DFT results

the aqueous equilibrium [Co(C6H4O2)(H2O)4] + C6H4O2²⁻ ⇌ [Co(C6H4O2)2]²⁻ + 4 H2O, ligand, in any protonation state: catecholate / PBE0-D3(BJ)/SMD//B3LYP-D4 with 12 explicit outer waters (remark: the same calculation in ωB97M-V/SMD missed its lab check; the method's mean absolute error on like measurements is 2.2 log units) / log10 K_assoc at T = 25 °C: 6.5
replacement of H2O by F⁻ in aqueous [VF5(H2O)]²⁻ to form [VF6]³⁻ / PBE0-D3(BJ)/SMD//B3LYP-D4 with no outer waters (remark: the same calculation in ωB97M-V/SMD missed its lab check; the method's mean absolute error on like measurements is 8.8 log units) / log10 K_assoc at T = 25 °C: 5.6
[MnF2(H2O)4]+ + F- = [MnF3(H2O)3] + H2O (aqueous) / PBE0-D3(BJ)/SMD//B3LYP-D4 with no outer waters (remark: the same calculation in ωB97M-V/SMD missed its lab check; the method's mean absolute error on like measurements is 8.8 log units) / log10 K_assoc at T = 25 °C: 18.1
the aqueous equilibrium [Hg(H2O)6]²⁺ + C2H8N2 ⇌ [Hg(C2H8N2)(H2O)3]²⁺ + 3 H2O, ligand, in any protonation state: ethylenediamine / r2SCAN-D4/SMD//B3LYP-D4 with no outer waters (remark: the same calculation in ωB97M-V/SMD missed its lab check; the method's mean absolute error on like measurements is 8.8 log units) / log10 K_assoc at T = 25 °C: 17.2
addition of one HO2⁻ ligand to [Co(HO2)(H2O)5]⁺ in water to form neutral [Co(HO2)2(H2O)3] with loss of 2 H2O, ligand, in any protonation state: peroxide / ωB97M-V/C-PCM//B3LYP-D4 with no outer waters (remark: the same calculation in ωB97M-V/SMD missed its lab check) / log10 K_assoc at T = 25 °C: 15.1
aqueous complexation reaction [In(H2O)6]³⁺ + CHN4⁻ = [In(CHN4)(H2O)5]²⁺ + H2O, ligand, in any protonation state: tetrazolate / ωB97M-V/C-PCM//B3LYP-D4 with no outer waters (remark: the same calculation in ωB97M-V/SMD missed its lab check) / log10 K_assoc at T = 25 °C: 13.8
[Pd(H2O)4]²⁺ + C2H3N3 ⇌ [Pd(C2H3N3)(H2O)3]²⁺ + H2O in water, ligand, in any protonation state: 1,2,4-triazole / LC-ωPBE-D3(BJ)/SMD//B3LYP-D4 with no outer waters (remark: the same calculation in ωB97M-V/SMD missed its lab check; the method's mean absolute error on like measurements is 8.8 log units) / log10 K_assoc at T = 25 °C: 11.5
addition of one C5H7O2⁻ ligand to [Cu(H2O)4]⁺ in water to form neutral [Cu(C5H7O2)(H2O)] with loss of 3 H2O, ligand, in any protonation state: acetylacetonate / ωB97M-V/SMD//B3LYP-D4 with 12 explicit outer waters (remark: this method missed its lab check; the method's mean absolute error on like measurements is 1.8 log units) / log10 K_assoc at T = 25 °C: 5.3 / standard reaction Gibbs energy at 25 °C: -30.3 kJ/mol
conversion of [Zn(C2H7NO)(H2O)4]²⁺ to [Zn(C2H7NO)2(H2O)2]²⁺ in water with uptake of one C2H7NO and loss of 2 H2O, ligand, in any protonation state: ethanolamine / LC-ωPBE-D3(BJ)/SMD//B3LYP-D4 with no outer waters (remark: the same calculation in ωB97M-V/SMD missed its lab check; the method's mean absolute error on like measurements is 8.8 log units) / log10 K_assoc at T = 25 °C: 7.4
aqueous complexation reaction Au(H2O)2⁺ + C3H3N2⁻ = Au(C3H4N2)(OH)⁰ + H2O, ligand, in any protonation state: pyrazole / r2SCAN-D4/SMD//B3LYP-D4 with 12 explicit outer waters (remark: the same calculation in ωB97M-V/SMD missed its lab check; the method's mean absolute error on like measurements is 1.9 log units) / log10 K_assoc at T = 25 °C: 16.9
binding of the C7H5O2⁻ anion to [Ni(H2O)6]²⁺ yielding [Ni(C7H5O2)(H2O)5]⁺ + H2O in water, ligand, in any protonation state: benzoate / r2SCAN-D4/SMD//B3LYP-D4 with no outer waters (remark: the same calculation in ωB97M-V/SMD missed its lab check; the method's mean absolute error on like measurements is 8.8 log units) / log10 K_assoc at T = 25 °C: 9.0
the aqueous equilibrium [Al(H2O)6]³⁺ + CHO2⁻ ⇌ [Al(CHO2)(H2O)5]²⁺ + H2O, ligand, in any protonation state: formate / LC-ωPBE-D3(BJ)/SMD//B3LYP-D4 with no outer waters (remark: the same calculation in ωB97M-V/SMD missed its lab check; the method's mean absolute error on like measurements is 8.8 log units) / log10 K_assoc at T = 25 °C: 11.3
complex-formation equilibrium Ag(H2O)5⁺ + C2O4²⁻ = Ag(C2O4)(H2O)2⁻ + 3 H2O in aqueous medium, ligand, in any protonation state: oxalate / ωB97M-V/SMD//B3LYP-D4 with no outer waters (remark: this method missed its lab check; the method's mean absolute error on like measurements is 8.1 log units; a structure keeps a stray imaginary mode) / log10 K_assoc at T = 25 °C: 7.5 / standard reaction Gibbs energy at 25 °C: -42.8 kJ/mol
reaction [Ru(H2O)6]³⁺ + C2H3O3⁻ ⇌ [Ru(C2H3O3)(H2O)4]²⁺ + 2 H2O in aqueous solution, ligand, in any protonation state: glycolate / ωB97M-V/C-PCM//B3LYP-D4 with no outer waters (remark: the same calculation in ωB97M-V/SMD missed its lab check) / log10 K_assoc at T = 25 °C: 21.8
ligand exchange [Zn(H2O)6]²⁺ + C3H6NO2⁻ ⇄ [Zn(C3H6NO2)(H2O)4]⁺ + 2 H2O in aqueous medium, ligand, in any protonation state: L-alaninate / PBE0-D3(BJ)/SMD//B3LYP-D4 with no outer waters (remark: the same calculation in ωB97M-V/SMD missed its lab check; the method's mean absolute error on like measurements is 8.8 log units) / log10 K_assoc at T = 25 °C: 13.6
conversion of [Mn(H2O)6]²⁺ to dissolved [Mn(C4H4O6)(H2O)3] in water with uptake of one C4H4O6²⁻ and loss of 3 H2O, ligand, in any protonation state: L-tartrate / ωB97M-V/SMD//B3LYP-D4 with 12 explicit outer waters (remark: this method missed its lab check; the method's mean absolute error on like measurements is 1.8 log units) / log10 K_assoc at T = 25 °C: 2.1 / standard reaction Gibbs energy at 25 °C: -12.0 kJ/mol